Simulation summary

ThMn12-type YFe12 by GGA-PBE -> average volume per atom 12.8 Å^3/atom
orthorhombic WNiBe (space group Pnma) by r2SCAN meta-GGA -> average volume per atom 11.0 Å^3/atom
stage-1 RbC8 by r2SCAN+rVV10 -> average volume per atom 13.2 Å^3/atom
orthorhombic CuPdO2 (space group Pmna) by GGA-PBE -> average volume per atom 12.0 Å^3/atom